| formula | space group | system | method | remark | result |
|---|---|---|---|---|---|
| Mo3Ir | Pm-3n | (221) surface | PBEsol | - | workfunction 4.43 eV |
| trirutile-type magnesium tantalate | - | temperature: 300 | HSE06 | - | lattice thermal conductivity along the most conductive direction at 300 K from the Boltzmann transport equation with HSE06 7.06 W m⁻¹ K⁻¹; average lattice thermal conductivity without isotope scattering at 300 K from the Boltzmann transport equation using HSE06 6.77 W m⁻¹ K⁻¹; 4ph share of the total scattering rate of heat-carrying phonons at 300 K (HSE06 phonon BTE) 12.9 %; phonon mean free path at 50% cumulative lattice thermal conductivity at 300 K (BTE, HSE06) 24.7 nm; κ$_{L}$ along a at 300 K (HSE06, BTE) 7.06 W m⁻¹ K⁻¹; lattice contribution to the thermal conductivity along b at 300 K (Boltzmann transport, HSE06 hybrid functional) 7.06 W m⁻¹ K⁻¹ |
| trigonal Ga$_{2}$TeS (10$\bar{1}$4) surface | P3m1, #156 | - | r²SCAN+rVV10 | perhaps lowered by a distortion | surface energy 0.23 J m⁻² |
| tetragonal barium bismuth niobate | I4/mmm, #139 | - | r²SCAN | - | r2SCAN electronic dielectric constant 5.94 |
| tetragonal MgGa$_{2}$GeN$_{4}$ | I$\bar{4}$2m, #121 | - | r²SCAN | - | lattice thermal conductivity along the most conductive direction at 300 K (BTE, r2SCAN) 89.56 W m⁻¹ K⁻¹; lattice thermal conductivity enhancement on isotopic purification at 300 K (r2SCAN) 8.8 % |
| orthorhombic Ti$_{3}$C | Immm, #71 | - | r²SCAN | - | phonon-limited resistivity at 300 K along the most conductive direction (r2SCAN, with any spin-orbit correction) 40.25 μΩ·cm |
| In5As3S3 | Pmm2 | (121) surface | r²SCAN+rVV10 | - | surface energy 0.64 J m⁻² |
| monoclinic Th$_{3}$CoPd$_{2}$ | P2$_{1}$/m, #11 | - | r²SCAN | - | hyperbolic bandwidth 0.00 eV; C* (CIE L*C*h) 3; L* 82; a* (CIE 1976 L*a*b*) -2; b* 3; lowest principal plasma energy 2.52 eV |